{"formula": "antiperovskite Ca3NTl", "xc": "PET-OMAD-S (machine-learned potential)", "polycrystalline longitudinal elastic wave velocity vl [km/s]": 4.353, "transverse elastic wave velocity in the polycrystal [km/s]": 2.487, "Debye characteristic temperature from elastic data [K]": 288.6}
{"formula": "gallium arsenide (GaAs)", "case": "+2.4% biaxial strain parallel to (001)", "xc": "Tersoff (force field)", "E_strained − E_unstrained [meV atom⁻¹]": 10.27, "mean in-plane stress σ∥ (positive = tensile) [GPa]": 2.928}